When Zr$_3$GeO$_8$ (Pmmm, No. 47) (uniaxial strain ∥ [010]: +1%) is calculated with r2SCAN, the longest Zr bond length in the first coordination shell is 2.169 Å and the average strain perpendicular to the loading direction is -0.159 %.

We ran r²SCAN+D3(BJ) on ordered ZrSe$_{1.5}$Te$_{0.5}$ (Cm, No. 8) (+1% isotropic strain within the (100) plane) and found that its longest Zr bond length in the first coordination shell is 2.914 Å and its strain along the (100) plane normal is -0.449 %.

We ran PBE on ordered Hf$_{0.5}$Zr$_{0.5}$O$_2$ (Pc, No. 7) (+2.25% isotropic strain within the (010) plane) and found that its longest Zr bond length in the first coordination shell is 2.331 Å and its strain along the (010) plane normal is -1.478 %.

We ran PBE on Hf$_2$ZrTiN$_4$ (Cm, No. 8) (-1.6% isotropic strain within the (001) plane) and found that its longest Zr bond length in the first coordination shell is 2.342 Å and its strain along the (001) plane normal is 1.130 %.

When Bi$_2$ZrWO$_8$ (C2, No. 5) (+1.2% isotropic strain within the (010) plane) is calculated with PBEsol, the longest Zr bond length in the first coordination shell is 2.279 Å and the strain along the (010) plane normal is -1.078 %.

When zirconium disulphide (P2$_1$/c, No. 14) (uniaxial strain ∥ [001]: +1.5%) is calculated with PBEsol, the longest Zr bond length in the first coordination shell is 2.665 Å and the average strain perpendicular to the loading direction is -0.317 %.

We ran PBE on ordered Zr$_{0.4}$Ti$_{0.6}$N (C2/m, No. 12) (uniaxial strain ∥ [001]: +2.4%) and found that its longest Zr bond length in the first coordination shell is 2.326 Å and its average strain perpendicular to the loading direction is -0.621 %.

We ran PBE on HfZr2TiO8 (Cmmm) (-3% biaxial strain in the (001) plane) and found that its longest Zr bond length in the first coordination shell is 2.096 Å and its strain along the (001) plane normal is 2.127 %.